Simulation summary

With r²SCAN, we obtain for the (010) surface of Ag3Cu3P2S8 (space group P1) a surface energy γ of 0.21 J/m^2.
Calculations on TlCuO (space group I4₁/acd) with r2SCAN+U (remark: with spin-orbit coupling) yield a decomposition energy (negative if stable) of 41 meV atom⁻¹.